At the DFT-HSE06 level, strontium on the gallium site (SrGa) in monoclinic Ga2O3 (charge 0, spin 1/2, on the Ga site with 6 O at a mean 2.00 Å, about C1 symmetry, nucleus: Sr with 7 O at 2.25 to 2.95 Å, part of the defect, 2.39 Å from the atom with the most spin) (remark: a lower, rearranged state exists; the isotropic part lacks core polarization) shows an isotropic ⁸⁷Sr hyperfine coupling constant of -4.93 MHz and a b(⁸⁷Sr) (hyperfine convention A∥ = a + 2b) of -4.82 MHz.
At the r2SCAN with semicore states level, a Zn atom (bonded to 4 O at 1.89 to 2.07 Å) in amorphous In-Ga-Zn oxide (In:Ga:Zn = 1:1:4) (defect-free, quenched sample 6) (remark: such values missed their lab check; a learned potential made the glass; the sign means little, as η is near 1) shows a ⁶⁷Zn NMR quadrupolar coupling parameter C_Q of -23.0 MHz.
At the transition-state theory on r2SCAN+rVV10 level, the reaction Si-CH3 + H2S → Si-SH + CH4 of one molecule with one Si-CH3 bond in organosilicate glass (SiCOH) with one methyl group to each Si (modelled as Si22C22O33H66) (at one 1.85 Å bond picked as typical, with the attacked Si bonded to 3 O and 1 C, and the leaving C to 3 H and 1 Si at angles of 110°, 111° and 112° to the bond) (remark: not checked against measurements; the glass is a bond-switching model; may be several orders of magnitude too high; no tunnelling or back reaction) shows a log10 rate coefficient (s⁻¹, molecule already at the bond, 25 °C) of -32.4 and a base-10 logarithm of the per-bond reaction rate in s⁻¹ under equilibrium with the gas phase (p = 1 bar, T = 25 °C) of -33.3.
According to optB86b-vdW on r2SCAN geometries, indium on the tantalum site (InTa) in tantalum carbide Ta2C in P-3m1, trigonal (chemical-potential range limited by precipitation of the pure elements or by vacancies forming spontaneously, without other compounds as competing phases) (remark: not checked against measurements) has an In impurity formation energy in the Ta-rich limit, referenced to bulk In of 3.33 eV and an In impurity formation energy in the C-rich limit, referenced to bulk In of 2.34 eV.
At the r2SCAN+rVV10 level, AsH3 adsorbed on fluorinated anatase TiO2(101), with 5.2 terminal F and 5.2 bridging F per nm² (coverage 0.86 per nm², intact) shows a substrate deformation energy E_def,sub of 0.01 eV, a distortion energy of the adsorbate, E_dist,ads of 0.00 eV, an interaction energy between the distorted adsorbate and distorted surface of -0.23 eV, a non-local dispersion part of the adsorption energy of -0.14 eV, a change in zero-point vibrational energy on adsorption of 0.02 eV and a highest harmonic wavenumber of the adsorbate of 2209 cm-1.
According to HSE06 on r2SCAN+rVV10 geometries, a bilayer of PtSSe (S-Pt-Se from the bottom) on PtSSe (Se-Pt-S from the bottom) in AcB CaB stacking (sites lettered from the bottom, anions in capitals) (remark: not checked against measurements) has a calculated band gap Eg of 1.42 eV.
According to dielectric-dependent range-separated hybrid r2SCAN, the Te_S–V_S complex with the vacancy across the layer in free-standing monolayer 2H-WS2 has a most stable charge state for EF at midgap of 0.00 e, a most positive stable charge state of 0.00 e and a most negative stable charge state of -1 e.
At the DFT-HSE06 level, barium on the aluminum site (BaAl) in ordered Ga0.75Al0.25P in P-43m, cubic (ordered phase of the alloy) (remark: not checked against measurements) shows a free-to-bound emission linewidth at room temperature (electron capture in charge state 0) of 0.30 eV.
According to HSE06 ΔSCF on r2SCAN+rVV10 geometries, an O atom (bonded to C; one of 2 alike) of intact adsorbed CoCp(CO)2 on dried amorphous SiO2 surface with strained, exposed Si and a free OH density of 1.4 nm⁻² (adsorbate coverage of 0.69 per nm²) (remark: its lab check passed, but had no case like this; one small patch, and a learned potential made the glass; the surface is metastable, as it has a lower form; at best metastable, as a reacted form is lower) has an O 1s binding energy (referenced to the vacuum level of the adsorbate-free surface, calibrated to one measured line) of 540.24 eV and a XPS chemical shift of O 1s from the substrate component of 2.08 eV.
At the DFT-r2SCAN level, lead on the aluminum site (PbAl) in Al7BN8 in Cm, monoclinic (atomically ordered alloy, substitution at the 4b Wyckoff site, 4 neighbouring N atoms, average site–N distance 1.90 Å) shows a number of unpaired electrons in the +1 charge state of 0.0, a number of unpaired electrons in the 0 charge state of 1, a number of unpaired electrons in the -1 charge state of 0.0 and a local magnetic moment on the Pb atom in charge state 0, within its PAW sphere of 0.14 μ_B.
According to RPBE on r2SCAN geometries, La on Mo's site in MoP in P-6m2 (rich limits set by the pure elements or spontaneous vacancies, ignoring other compounds) (remark: not checked against measurements) has a La impurity formation energy in the Mo-rich limit, referenced to bulk La of 2.59 eV and a La impurity formation energy in the P-rich limit, referenced to bulk La of 1.34 eV.
At the PBEsol on rescaled r2SCAN geometries level, a free-standing 4.06 nm thick (110) film of ScAl intermetallic in Pm-3m, cubic (17-layer slab at 300 K, current in the [1-10] direction) (remark: not checked against measurements) shows a ballistic conductance normalised to width of 18.5 G₀/nm, a ballistic conductance normalised to cross-sectional area of 0.356 ×10¹⁵ S/m², a ratio of ballistic conductance per cross-sectional area to that of the bulk of 0.933 and a conductivity normalised by its bulk value at the same constant τ of 0.788.
At the r2SCAN+rVV10 with HSE06 band edges level, vanadium on the bismuth site in BiSbTe3 in P2/m, monoclinic (ordered phase of the alloy) (remark: an unsure finite-size correction; spin-orbit coupling matters here, and is left out; less sure for a partly filled d or f shell; this method missed its lab check) shows a transition level ε(0/-) measured from the VBM of 0.11 eV and a transition level ε(0/-) measured down from the CBM of 0.50 eV.
According to PBE0-D3(BJ)/SMD//B3LYP-D4, the aqueous oxidation of the Si-Si bond of SiF3-SiH2BH3⁻ (a cluster model of boron-doped silicon) by peracetic acid (3 further explicit waters, etchant at 1 mol/L, multistep oxidation) (remark: this method missed its lab check) has a Gibbs free energy of the reactant complex relative to the separated reactants at 25 °C of 22.9 kJ/mol, a ΔG of the adduct intermediate with respect to the separate reactants at 25 °C of 49.3 kJ/mol, a ΔG(25 °C) for separated reactants → TS2 (Si–Si and O–O cleavage with Si–O formation and H transfer) of 56.3 kJ/mol and a relative free energy of the product complex (PC) at 25 °C, with the sum of the isolated reactants set to zero of -479.5 kJ/mol.
At the PBEsol on HSE06 geometries level, Au on Si's site next to In on Si's site in diamond cubic Si in Fd-3m (charge +1, spin 1/2, about Cs symmetry, nucleus: Si with 3 Si at 2.33 to 2.35 Å and 1 In at 2.54 Å, 6.27 Å from the atom with the most spin) shows a spin-up minus spin-down electron count in the atom's Voronoi cell of 0.048 electrons.
According to r2SCAN + one-dimensional multiphonon theory with HSE06 coupling, rhodium on the indium site (RhIn) in bixbyite In2O3 in Ia-3, cubic (indium site having 6 oxygen neighbours, mean distance 2.18 Å, excess of spin-up over spin-down worth 2 μB at charge +2 and 1 μB at charge +1) (remark: the carrier changes its orbital on the way; the host also self-traps holes; the repulsion is overstated; such values missed their lab check badly, and real capture can be far faster) has a hole-capture cross section of the +1 charge state at room temperature, direct multiphonon process of 1e-22 cm².
According to PBEsol (partly with r2SCAN force constants) + T-matrix, indium on the carbon site (InC) in 3C-SiC (q = +2, 3 unpaired spins) (remark: not checked against measurements; the defect's scattering is probably a little low; a charged defect's resonance can depend on the cell's size; leaves out scattering by the defect's spin or reorientation; from a small supercell, whose images affect the defect strongly) has a lowest-lying phonon scattering resonance frequency, phase-shift derived, sharp or broad of 2.6 THz.
At the r2SCAN+rVV10 level, a free-standing (011) film of 8 cation layers cut from polar orthorhombic (Pca21) ZrO2 (polar axis c, with 1 H2O taken up on each face per 38 Å² cell) (remark: not checked against measurements; the bare film is only metastable; it may have no barrier to the lower form; sensitive to the arrangement of H; only metastable) shows an IP − IP_bare (each from the bulk valence band edge and averaged over both faces) of 0.70 eV.
At the ωB97X-D3(BJ) level, the gas-phase ligand-exchange reaction MoHCl3 + SiH4 → MoH2Cl2 + SiH3Cl shows a new Mo–H bond length in the first product of 1.67 angstrom, a MBO(Mo–H) for the new bond in the first product of 0.98, a net atomic charge of Mo in the first product by Hirshfeld partitioning of 0.56 e, a r(Si–Cl) for the bond formed in the second product of 2.05 angstrom, a second-product Mayer bond order for the newly created Si–Cl bond of 1.13 and a Hirshfeld charge of the silicon atom in the second product of 0.34 e.
At the ωB97M-V with measured sublimation enthalpies level, the reaction Ru(CH2CHCH2)2(cod)(g) + 3 HCHO(g) → Ru(s) + 7 C2H2(g) + 3 CO(g) + 7 H2(g) (cod: 1,5-cyclooctadiene) (remark: this method missed its lab check) shows a ΔH(298 K) of reaction of 14.66 eV.
At the rev-vdW-DF2//r2SCAN+rVV10 level, the etch step (*N)2(*NH)Si(NH2) + HF(g) → (*N)(*NH)SiF(NH2) + *NH (HF breaking the Si-N back bond (to *N), with a neighbouring group of the surface as the proton's relay) on amorphous Si3N4 with 4.3 NH2 and 4.3 NH per nm² (at the Si that starts bonded to N at 1.71, N at 1.71, N at 1.81 and N at 1.85 Å, whose 1.85 Å bond breaks, 1.16 nm² cell) (remark: r2SCAN+rVV10 missed its lab check on barriers; a higher saddle may lie on the way; its edge-sharing tetrahedra may be unusually reactive; one patch of a glass that a learned potential made; one site of one small amorphous model; the saddle covers only a later part of the step; the saddle covers only part of the step; the surface is metastable, as it has a lower form) shows a reverse activation barrier of 1.85 eV.
According to TASK, near-interfacial V_O in an amorphous La2O3/HfO2 bilayer, both layers amorphous (distance to interface 1 = 4.3 Å, in a-HfO2, Hf coordination number 3) (remark: one site in one model; a nearby site is lower; a lower state of another sort isn't counted; includes a wider rearrangement of the stack; a lower structure may be missing; the same calculation in HSE06 missed its lab check) has a defect level (+2/+1) above EV of a-La2O3 of 1.51 eV.
At the DFT-PBEsol level, monoclinic P21/c ZrO2 with 6.25% cation-site Na doping and 4.69% of O sites vacant for charge compensation (0 GPa, Zr30Na2O61 quasirandom supercell, single configuration) (remark: not checked against measurements) shows a mean optical dielectric constant of 5.06.
At the r2SCAN+rVV10 level, a short-circuited TiN(111)/Al0.67Sc0.33N(0001)/TiN(111) capacitor with a wurtzite film and Ti-terminated electrodes (d = 8 cation planes, chain-ordered alloy, rock-salt TiN strained to the film, ideal abrupt interfaces, one domain, Pt for the metal of the first electrode plane at the top interface, polarized away from the top interface) (remark: not checked against measurements; the electrode is strained by up to 5.6%; an electrode reconstructed) shows a change of the top interface's conduction-band barrier relative to the unmodified interface of 0.95 eV.